Calculated properties

1. Zn2SnO4 (P4122) with Ce on 6.25% of the Zn sites (1.5×10²¹ cm⁻³), periodic array of neutral dopants, site beside 4 O, at the undoped r2SCAN lattice, site symmetry 2, no spin-orbit coupling: r2SCAN (remark: not checked against measurements) mean energy of the third-lowest majority-spin Ce f level in the conduction band (above the valence band edge) 4.89 eV, bottom of the third-lowest majority-spin Ce f level in the conduction band (above the valence band edge) 4.57 eV, top of the third-lowest majority-spin Ce f level in the conduction band (above the valence band edge) 5.10 eV, filling of the third-lowest majority-spin Ce f level in the conduction band 0.0 %, share on Ce of the third-lowest majority-spin Ce f level in the conduction band 86 %